Simulation summary

C4H12Cu3Mo2N2O10 in P-1 by r2SCAN+U+rVV10 (remark: without LO-TO splitting) -> ω_max(Γ) 3561 cm⁻¹
ErPS in Pnma by r2SCAN meta-GGA (remark: without LO-TO splitting) -> ω_max(Γ) 409 cm⁻¹
VNbCa2O6 in P-1 by r2SCAN+U (remark: without LO-TO splitting) -> ω_max(Γ) 801 cm⁻¹
Mg2MnO4 in P4122 by r2SCAN+U (remark: without LO-TO splitting) -> ω_max(Γ) 707 cm⁻¹
MnLiP3O9 in P212121 by r2SCAN+U (remark: without LO-TO splitting) -> ω_max(Γ) 1289 cm⁻¹
VO2 in P-1 by r2SCAN+U (remark: without LO-TO splitting) -> ω_max(Γ) 855 cm⁻¹; vs observed: VO2 (low-temperature phase, P21/c): highest zone-centre phonon 710 cm⁻¹ (infrared-active, E perpendicular to a_m, infrared spectroscopy)
Cu2Sr2SeSF2 in P4mm by r2SCAN meta-GGA (remark: without LO-TO splitting) -> ω_max(Γ) 317 cm⁻¹
Ag2SiF8 in C2/m by r2SCAN meta-GGA (remark: without LO-TO splitting) -> ω_max(Γ) 726 cm⁻¹